First-principles data

Calculations on the gas-phase ligand exchange Cu(acac)2 + SiH2Cl2 → Cu(acac)Cl + SiH2ClOC(CH3)(CHC(CH3)(O)) (acac: acetylacetonate) with PW6B95-D3(BJ)//ωB97X-D3(BJ) (remark: not checked against measurements) yield an enthalpy of the doublet transition state relative to the separated reactants at 298 K of 39.6 kJ mol⁻¹.
Calculations on tBuNH2 adsorbed on hydroxylated monoclinic HfO2(-111), with 2.3 terminal OH and 2.3 bridging OH per nm² (adsorbed without dissociation, 0.76/nm²) with RPBE-D3//r²SCAN+rVV10 (remark: not checked against measurements) yield an E_ads (negative for stable adsorption) of -1.40 eV.
Calculations on interstitial Mo in α-TeO2 in P41212 with DFT (r2SCAN) (remark: this charge state isn't settled) yield a nearest-neighbour Mo–O distance, charge state -1 of 1.90 Å and a nearest-neighbour Mo–O distance, charge state -3 of 2.08 Å.
With ωB97X-D3(BJ), we obtain for gaseous SiHF2Cl⁻ (doublet, anion of: chlorodifluorosilane) (remark: the ion is at best metastable) a Hirshfeld spin population on the H atom of 0.05, a lowest Hirshfeld spin population on a single F atom of 0.03, a highest Hirshfeld atomic spin density on any F atom of 0.09 and a Hirshfeld spin population on the Cl atom of 0.17.
With RPBE ΔSCF on r²SCAN+rVV10 geometries, we obtain for a Hf atom (in C11H22HfN3; bonded to 3 N and C, and to Ru and Al of the surface) of reacted HfCp(NMe2)3 (split into C11H22HfN3 (on Al and Ru) and H (on Ru)) on clean (110) surface of RuAl (θ = 1.00 nm⁻²) (remark: not checked against measurements; other products may be lower; less sure for a transition metal in a compound) a core-level Hf 4f7/2 binding-energy shift (relative to Hf bonded to 3 N and 5 C in gaseous HfCp(NMe2)3, after adding the adsorbate-free surface's work function) of -0.54 eV.
With r²SCAN+rVV10 with PBEsol's Born charges and ε∞, we obtain for LaLuO3 with the perovskite structure (film with +2% equibiaxial strain in the (001) plane, P21/m symmetry, axes apc ≤ bpc, monodomain, cell fully clamped, 0 K) (remark: not checked against measurements) a ⟨εs⟩ of 32.7, a total (electronic + ionic) out-of-plane dielectric constant of 25.7, an εs along a of 34.1, a total (electronic + ionic) dielectric constant along b of 38.4 and a static k value in the c direction of 25.6.
Calculations on Si3Ge (P-4m2) with Al on 1.56% of the Ge sites (1.9×10²⁰ cm⁻³) (ordered alloy, periodic array of neutral dopants, at the undoped r2SCAN lattice, site symmetry -42m) with DFT (r2SCAN) (remark: not checked against measurements) yield a ⟨dNN⟩ around Al of 2.417 Å, an Al off-center displacement of 0.00 Å and a ⟨dNN⟩ of the replaced atom in the pure host of 2.396 Å.
With rev-vdW-DF2, we obtain for outward diffusion of F at the Al-terminated θ-CuAl2(001) surface (the most weakly bound atom of an adsorbed layer of 9.6 F atoms/nm² (7 per cell), with the others left on the surface, from its most stable site 2.15 to 5 Å deep to that up to 2.15 Å deep) (remark: not checked against measurements; the layer reconstructs the surface, and other reconstructions may be lower; a whole plane shifted sideways, so it may depend on the slab's size; the saddle leads to a state with a displaced host atom) a ν0(300 °C) of 4.6e+12 s⁻¹.
With DFT (r2SCAN), we obtain for Mn5Si3-type Zr5Si3 a lattice constant a of 7.997 Å and a length of lattice vector c of 5.571 Å. In experiments on it, a = 7.885 Å (hexagonal).
Calculations on surface-bound CH3C(CH3)NCHCH on silicon-terminated NiSi2(111) with optB88-vdW//rev-vdW-DF2 (remark: the same calculation in rev-vdW-DF2 missed its lab check) yield an E_f [CH4(g)/NH3(g)/H2(g) reference] of 4.73 eV.
With rev-vdW-DF2//PBE0-D3(BJ), we obtain for the gas-phase reaction Al(CH3)I2 → AlI + CH3I (remark: not checked against measurements) an enthalpy of reaction at 298 K of 234.8 kJ mol⁻¹.
Calculations on adsorbed CH3NH2 on the Si termination of C49-TiSi2(021) (indexed with a < c < b) with rev-vdW-DF2 yield a change in zero-point vibrational energy (ZPVE) upon adsorption of 0.08 eV, a net QTAIM charge on the adsorbate of 0.02 e, a Δφ on adsorption at 1.36 nm² per adsorbate of -0.95 eV and a highest unscaled harmonic adsorbate frequency ω_max of 3376 1/cm.
With HSE06 on r²SCAN geometries, we obtain for an O atom (bonded to 2 In and 1 Zn; 3.84 Å from the defect) at an O vacancy holding two H (charge +2; as one H on metal and a hydroxyl; the missing O was bonded to 2 In, 1 Ga and 1 Zn; nearest metals Ga at 1.7 Å, Zn at 2.0 Å, In at 2.6 Å, In at 2.9 Å and Ga at 3.1 Å) in amorphous InGaZnO4 of low density (5.53 g/cm³) (remark: such values missed their lab check; a learned potential made the glass) a ¹⁷O quadrupole coupling C_Q (eQV_zz/h) of 3.83 MHz.
Calculations on the reaction Ru(EtCp)(dmpd)* + H* → Ru(EtCp)* + Hdmpd* on Ru(0001) (Hdmpd: 2,4-dimethyl-1,3-pentadiene, dmpd: 2,4-dimethylpentadienyl) with harmonic transition-state theory on RPBE//rev-vdW-DF2 (remark: an adsorbed state has a lower form, perhaps behind a barrier; the path may rise further; only an estimate, as no saddle converged) yield a lg(kf/s⁻¹) at 200 °C, site-normalised, unit coverages of -2.8, a lg(kf/s⁻¹) at 300 °C, site-normalised, unit coverages of -0.3 and a lg(kf/s⁻¹) at 400 °C, site-normalised, unit coverages of 1.6.
With rev-vdW-DF2//r²SCAN+rVV10, we obtain for the reaction Ru(PhEt)(Et-chd) → C16H21Ru* + H* (by C-H scission; Ru(PhEt)(Et-chd) = (1-ethyl-1,4-cyclohexadiene)(ethylbenzene)ruthenium) on clean (111) surface of platinum (1.07 nm² of surface per supercell) (remark: r2SCAN+rVV10 missed its lab check on barriers; crowded by its periodic images; its electronic state is in doubt) a transition-state level, with the zero of energy at the separated reactants of -1.98 eV.
Calculations on the gas-phase reaction AlCp3 + H2O → AlCp2(OH) + CpH with ωB97M(2)//PBE0-D3(BJ) (remark: not checked against measurements) yield an enthalpy of reaction at 298 K of -76.8 kJ mol⁻¹.
With ωB97M-V/SMD//B3LYP-D4 with no outer waters, we obtain for [Mn(C2H4O7P2)(H2O)4]²⁻(aq) (octahedral, sextet, ligand bound by 2 phosphoryl O, protonated at alcohol O; ligand, in any protonation state: 1-hydroxyethane-1,1-diphosphonate) a highest occupied MO energy of -8.414 eV, a LUMO energy (may be a diffuse state) of 0.648 eV, a ΔE_solv (continuum model) of -1075.9 kJ mol⁻¹ and an electric dipole moment with respect to the center of mass of 29.37 D.
Calculations on the reaction CH3C* → CH2C* + H* on Mo/N-terminated β-Mo2N(001) with rev-vdW-DF2 (remark: this method missed its lab check) yield a forward activation barrier from the adsorbed reactant of 0.36 eV.
Calculations on an F atom (bonded to Si of the surface; the lower in binding energy of 2 such) of reacted F2 (split into 2 × F (on Si)) on amorphous Si3N4 bearing 4.3 NH2 groups and 4.3 NH groups per square nanometer (θ = 0.86 nm⁻²) with PBEsol ΔSCF on r²SCAN+rVV10 geometries (remark: not checked against measurements; one small patch, and a learned potential made the glass; the surface is metastable, as it has a lower form; other products may be lower) yield a ΔEB(F 1s) relative to F-bound F in F2 gas of -7.27 eV.
With r²SCAN+rVV10, we obtain for w-AlN:Sc with Sc at 41.7% of cation sites ((0001) film, in-plane biaxial strain 0%, a single quasi-random Al28Sc20N48 configuration) a mass density ρ of 3.414 g/cc, an effective frequency of polar phonons polarised perpendicular to c of 603 1/cm and an effective polar phonon frequency along c of 467 1/cm.
With scalar-relativistic CCSD(T), we obtain for a pair of neutral Fe and As atoms in vacuum (lowest state found, referenced to the free atoms) (remark: not checked against measurements) an interatomic potential energy U(r) at r = 0.4 Å of 2707.1 eV, an interatomic potential energy U(r) at r = 0.45 Å of 1878.6 eV, an interatomic potential energy U(r) at r = 0.5 Å of 1347.5 eV, an interatomic potential energy U(r) at r = 0.6 Å of 757.1 eV, an interatomic potential energy U(r) at r = 0.7 Å of 452.9 eV and an interatomic potential energy U(r) at r = 0.8 Å of 275.3 eV.
With HISS, we obtain for a C dangling bond (backed by three C, a C on a Si site of the top layer) with added Cl near the interface of SiO2 on the polar faces of 4H-SiC (model 4) (1.1 Å into the 4H-SiC from its (0001) silicon-face interface with SiO2 (interface 1)) (remark: one site in one model; shallow levels aren't counted; a lower structure may be missing) a stable charge state across the 4H-SiC band gap of 0.00 e.
With DFT (r2SCAN), we obtain for Mg at the Σ5 (210)[001] symmetric tilt grain boundary in fcc Cu (one solute atom per 0.86 nm²) (remark: this method missed its lab check) a segregation energy at the most stable site, relative to a substitutional site in bulk Cu (negative = favorable segregation) of -0.58 eV.
With DFT (r2SCAN), we obtain for a Zn atom (bonded to 4 O; 3.48 Å from the defect) at interstitial H (charge -1; as H on metal; nearest metals In at 1.8 Å, Ga at 1.9 Å, Zn at 3.3 Å, In at 3.4 Å and In at 3.4 Å) in a-InGaZnO (In:Ga:Zn = 2:2:1) (remark: such values missed their lab check; a learned potential made the glass; usually not the lowest form at this charge; includes a lasting rearrangement of the glass) a ⁶⁷Zn C_Q of 11.7 MHz and a ηQ of 0.89.
Calculations on Rh single atom + V_S(top) in free-standing 1H-MoS2 monolayer (adsorbed from above, 80-atom sheet supercell) with r²SCAN+rVV10 yield an absolute HOMO level on the vacuum scale, atom side of -5.70 eV and an energy of the lowest unoccupied state referenced to the atom-side vacuum level of -5.10 eV.
With rev-vdW-DF2 with spin-orbit coupling, we obtain for a parallel bilayer of InSe in AbbA BccB stacking (under a vertical pressure of 2 GPa, sites lettered from the bottom, anions in capitals) (remark: not checked against measurements) a VBM relative to the vacuum level above (at 0.19 of the way from Γ to K) of -5.704 eV, a layer 1 contribution to the VBM (layers counted from the bottom) of 51 %, a layer 2 contribution to the VBM (layers counted from the bottom) of 49 %, a CBM at Γ vs. vacuum (top surface) of -4.884 eV, a CBM weight on layer 1 from the bottom of 46 % and a CBM weight on layer 2 from the bottom of 54 %.
With r²SCAN-D4//ωB97X-D3(BJ), we obtain for gas-phase negative ion formation via e⁻ + RuH3 → RuH2 + H⁻ (remark: not checked against measurements) a 0 K thermochemical threshold energy of 1.95 eV.
Calculations on the second transition state in the aqueous cleavage of the Ge-Ge bond of GeH2(OH)-GeH3 (a cluster model of germanium) by F⁻ (3 further explicit waters, etchant at 1 mol/L, associative path; at this point: Ge-Ge breaks) with ωB97M-V/SMD//B3LYP-D4 yield a Ge-Ge WBO (bond to leaving group) of 0.03, an IAO charge on the central Ge atom of 1.24 e and an IAO partial charge of the leaving germanium atom of -0.41 e.
Calculations on Ta_Al in Al7BN8 in Cm (atomically ordered alloy, substitution at the 4b Wyckoff site, 4 neighbouring N atoms, average site–N distance 1.90 Å) with hybrid DFT (HSE06) yield a nearest-neighbour Ta–N distance, charge state -1 of 2.01 Å, a distance of the Ta atom from the lattice site, charge -1 of 0.30 Å, a nearest-neighbour Ta–N distance, charge state -3 of 2.02 Å and a distance of the Ta atom from the lattice site, charge -3 of 0.31 Å.
With RPBE-D3//r²SCAN+rVV10, we obtain for tris(N,N'-diisopropylformamidinato)indium adsorbed on α-cristobalite SiO2(101) with 4.9 single silanols per nm² (adsorbed without dissociation, 0.61/nm²) (remark: the same calculation in r2SCAN+rVV10 missed its lab check) an E_ads (negative for stable adsorption) of -1.01 eV.
With PW6B95-D3(BJ)//ωB97X-D3(BJ), we obtain for the product complex of the gas-phase reaction Hf(CH3)2Cp2 + HOSiH2OSiH2OH → Hf(OSiH2OSiH2OH)(CH3)2Cp + CpH (singlet; second reactant: a molecular model of a pair of neighbouring silanols; surface modeled: silica) (remark: not checked against measurements) a 298 K enthalpy referenced to the isolated reactants of -46.7 kJ mol⁻¹.
Calculations on an In atom (bonded to 4 O; to 5 O without the defect; 2.33 Å from the defect) at an O vacancy holding one H (charge -1; as H on metal; the missing O was bonded to 1 In, 1 Ga and 1 Zn; nearest metals In at 1.7 Å, In at 2.0 Å, In at 2.3 Å, Zn at 2.3 Å and Zn at 3.7 Å) in a-InGaZnO (In:Ga:Zn = 5:1:6) with LAK on r²SCAN geometries (remark: such values missed their lab check, which had only other elements; a learned potential made the glass; the structure isn't a minimum in HSE06; metals trap two of the electrons, and in HSE06 such forms are almost never as stable as charge +1) yield a C_Q(¹¹⁵In) of 216 MHz.